amorphous InGa3Zn2O8 capped with amorphous Al2O3, Al atom (bonded to 4 O at 1.81 to 1.93 Å and 1 N at 1.84 Å; bonded to the added N; 3.4 Å into the amorphous Al2O3 from the interface) at an O vacancy with added N (charge 0; spin moment 1 μB; 5.2 Å into the amorphous Al2O3 from the interface) in a stack | HSE06 ΔSCF (remark: atoms' shifts narrowly missed their lab check; one small model of the interface; the mean of any spin-split line; includes a wider rearrangement of the stack; the frozen core made Al's shifts 12% off in test molecules) | ΔBE(Al 2p) vs. the interior mean of defect-free amorphous Al2O3 -0.53 eV